Task: estimate the LDA result for Ni2FeCo (I-4m2).
Answer: atomic orbital magnetic moment (most magnetic element) 0.055 μB

Task: estimate the PBEsol result for cubic Fe2CoGe (F-43m, No. 216) (under biaxial strain of +2% in the (110) plane, other dimensions fixed).
Answer: atomic orbital magnetic moment (most magnetic element) 0.037 μB, strain energy Es 13.68 meV atom⁻¹ and avg. in-plane stress (+ = tension) 9.295 GPa

Task: estimate the PBEsol result for MnPd2Sn (Fm-3m).
Answer: atomic orbital magnetic moment (most magnetic element) 0.012 μB

Q: What does r2SCAN give for tetragonal CrAl3 (I4/mmm, No. 139) (-1% [001] uniaxial strain) (remark: not the ground state; doubtful)?
A: The atomic orbital magnetic moment (most magnetic element) is -0.004 μB, the strain energy Es is 0.826 meV atom⁻¹ and the uniaxial stress σ (positive in tension) is -1.821 GPa.

Q: What does LDA give for orthorhombic CoPd2 (Immm, No. 71) (+2.25% isotropic strain within the (001) plane)?
A: The atomic orbital magnetic moment (most magnetic element) is 0.113 μB, the strain energy Es is 14.18 meV atom⁻¹ and the avg. in-plane stress (+ = tension) is 7.651 GPa.

Task: estimate the rVV10 result for B2 CoFe (+0.8% [001] uniaxial strain).
Answer: atomic orbital magnetic moment (most magnetic element) 0.060 μB, strain energy Es 0.347 meV atom⁻¹ and uniaxial stress σ (positive in tension) 1.214 GPa

Q: What does optPBE-vdW give for tetragonal FeNiAu2 (P4mm, No. 99)?
A: The atomic orbital magnetic moment (most magnetic element) is 0.064 μB.

Task: estimate the PBEsol result for cubic NiRhPdGa (F-43m, No. 216) (+1% isotropic strain within the (001) plane).
Answer: atomic orbital magnetic moment (most magnetic element) 0.075 μB, strain energy Es 0.765 meV atom⁻¹ and avg. in-plane stress (+ = tension) 1.012 GPa